Calculated properties

| Compound | Symmetry | System | Functional | Remark | Result |
|---|---|---|---|---|---|
| BaAg₂Te₂ | Pnma, #62 | (010) facet, film thickness 6.9 Å | HISS | doubtful: it includes the strain energy of another functional's geometry | γ_surf 0.47 J/m² |
| La₂ScFeO₆ | P1̄, #2 | neutral Liᵢ defect, 30 atoms per supercell | PBEsol+DMFT | not the ground state | largest local d moment surviving at long times in the paramagnet 4.738 Bohr magnetons; max. instantaneous d moment 4.763 Bohr magnetons |